First-principles data

[detailed balance with unit sticking on RPBE//rev-vdW-DF2] atomic iodine adsorbed on tetragonal WSi2(112) with Si termination (remark: the same calculation in rev-vdW-DF2 missed its lab check on binding energies): log10 of the desorption rate constant in s⁻¹ (200 °C) = -10.7, log10 of the desorption rate constant in s⁻¹ (300 °C) = -6.4, log10 of the desorption rate constant in s⁻¹ (400 °C) = -3.4
[detailed balance with unit sticking on r²SCAN+rVV10//rev-vdW-DF2] PF3 adsorbed on the Ru(0001) surface (remark: the same calculation in rev-vdW-DF2 missed its lab check on binding energies): log10 of the desorption rate constant in s⁻¹ (200 °C) = -6.4, log10 of the desorption rate constant in s⁻¹ (300 °C) = -2.5, log10 of the desorption rate constant in s⁻¹ (400 °C) = 0.3
[detailed balance with unit sticking on optB88-vdW//rev-vdW-DF2] SiCl2 adsorbed on the Cu(111) surface (remark: the same calculation in rev-vdW-DF2 missed its lab check on binding energies): log10 of the desorption rate constant in s⁻¹ (200 °C) = -2.6, log10 of the desorption rate constant in s⁻¹ (300 °C) = 0.7, log10 of the desorption rate constant in s⁻¹ (400 °C) = 2.9
[detailed balance with unit sticking on rev-vdW-DF2] H2 adsorbed on Al-terminated θ-CuAl2(001) (remark: this method missed its lab check on binding energies): log10 of the desorption rate constant in s⁻¹ (200 °C) = 11.3, log10 of the desorption rate constant in s⁻¹ (300 °C) = 11.2, log10 of the desorption rate constant in s⁻¹ (400 °C) = 11.2
[detailed balance with unit sticking on r²SCAN+rVV10//rev-vdW-DF2] BHCl2 adsorbed on the Rh(111) surface (remark: the same calculation in rev-vdW-DF2 missed its lab check on binding energies; the slab's lower magnetic state isn't used): log10 of the desorption rate constant in s⁻¹ (200 °C) = -6.2, log10 of the desorption rate constant in s⁻¹ (300 °C) = -2.2, log10 of the desorption rate constant in s⁻¹ (400 °C) = 0.5
[detailed balance with unit sticking on r²SCAN+rVV10//rev-vdW-DF2] SiCl2I2 adsorbed on the Si-terminated CoSi2(111) surface (remark: the same calculation in rev-vdW-DF2 missed its lab check on binding energies): log10 of the desorption rate constant in s⁻¹ (200 °C) = 11.7, log10 of the desorption rate constant in s⁻¹ (300 °C) = 12.6, log10 of the desorption rate constant in s⁻¹ (400 °C) = 13.2
[detailed balance with unit sticking on r²SCAN+rVV10//rev-vdW-DF2] CH2CHNH2 adsorbed on Ni/Si-terminated NiSi(010) (axes b < a < c) (remark: the same calculation in rev-vdW-DF2 missed its lab check on binding energies): log10 of the desorption rate constant in s⁻¹ (200 °C) = -10.1, log10 of the desorption rate constant in s⁻¹ (300 °C) = -5.0, log10 of the desorption rate constant in s⁻¹ (400 °C) = -1.5
[detailed balance with unit sticking on optB88-vdW//rev-vdW-DF2] adsorbed SiCl3I on the Si-terminated (011) facet of PtSi (axes chosen so that b < a < c) (remark: the same calculation in rev-vdW-DF2 missed its lab check on binding energies): log10 of the desorption rate constant in s⁻¹ (200 °C) = 10.9, log10 of the desorption rate constant in s⁻¹ (300 °C) = 11.8, log10 of the desorption rate constant in s⁻¹ (400 °C) = 12.4